r²SCANh predicts that Ca7AlMo8O32 [P1] has a ρ_calc of 4.35 g/cm³ and an E_compound − E_competing phases of 61 meV per atom.

r²SCAN+rVV10 predicts that monoclinic LaIn7Se20 [No. 8] has a ρ_calc of 5.38 g/cm³, an E_compound − E_competing phases of 96 meV per atom and a cohesive energy of 3.29 eV/atom.

r²SCAN gives tetragonal Zr4PtCu [No. 97] a ρ_calc of 8.79 g/cm³, an E_compound − E_competing phases of -2 meV per atom, a cohesive energy of 5.87 eV/atom and a density of states at the Fermi level of 0.92 per eV per atom.

r²SCAN+rVV10 predicts that rock salt scandium monosulphide has a ρ_calc of 3.65 g/cm³, a cohesive energy of 5.80 eV/atom and a density of states at the Fermi level of 0.503 per eV per atom. Experiment gives it a density of 3.59 g/cm³ (pycnometry).

r²SCAN predicts that orthorhombic Hf4Ir2In5 [No. 55] has a ρ_calc of 12.22 g/cm³, an E_compound − E_competing phases of 46 meV per atom, a cohesive energy of 5.25 eV/atom and a density of states at the Fermi level of 0.33 per eV per atom.

r²SCAN+rVV10 predicts that monoclinic Sc3CuGe3 [No. 12] has a ρ_calc of 5.58 g/cm³, an E_compound − E_competing phases of 32 meV per atom, a cohesive energy of 4.94 eV/atom and a density of states at the Fermi level of 0.46 per eV per atom.

r²SCAN gives LiBeP [P4/nmm] a ρ_calc of 1.99 g/cm³, an E_compound − E_competing phases of -127 meV per atom and a cohesive energy of 3.59 eV/atom. Experimentally, it has a density of 1.98 g/cm³ (anti-PbFCl type).

r²SCAN+rVV10 predicts that Cu8Mg16PtIn7Se32 [P1] has a ρ_calc of 4.60 g/cm³, an E_compound − E_competing phases of 76 meV per atom, a cohesive energy of 3.62 eV/atom and a density of states at the Fermi level of 0.06 per eV per atom.

r²SCAN gives HoCuIn [P-62m] a ρ_calc of 9.28 g/cm³, an E_compound − E_competing phases of -38 meV per atom and a density of states at the Fermi level of 0.35 per eV per atom.

r²SCAN gives Ba2Ir3O9 [I23] a ρ_calc of 7.82 g/cm³, an E_compound − E_competing phases of -6 meV per atom, a cohesive energy of 5.24 eV/atom and a density of states at the Fermi level of 0.33 per eV per atom.

r²SCAN+rVV10 gives monoclinic Te3Se [No. 12] a ρ_calc of 6.48 g/cm³, an E_compound − E_competing phases of 98 meV per atom, a cohesive energy of 2.47 eV/atom and a density of states at the Fermi level of 0.51 per eV per atom.

r²SCAN predicts that perovskite thulium manganite has a ρ_calc of 8.28 g/cm³ and an E_compound − E_competing phases of 27 meV per atom.

r²SCAN+rVV10 predicts that orthorhombic Bi2SeS2 [No. 62] has a ρ_calc of 7.00 g/cm³, an E_compound − E_competing phases of 13 meV per atom and a cohesive energy of 3.23 eV/atom.

r²SCAN gives tetragonal Pd5CuAs [No. 123] a ρ_calc of 10.47 g/cm³, an E_compound − E_competing phases of 13 meV per atom, a cohesive energy of 4.14 eV/atom and a density of states at the Fermi level of 0.41 per eV per atom.

r²SCAN+rVV10 gives monoclinic Cs2PbBi2 [No. 12] a ρ_calc of 6.77 g/cm³, an E_compound − E_competing phases of 32 meV per atom and a cohesive energy of 2.38 eV/atom.

r²SCAN+rVV10 gives cubic TlIn26P27 [No. 216] a ρ_calc of 4.85 g/cm³, an E_compound − E_competing phases of 8 meV per atom and a cohesive energy of 3.42 eV/atom.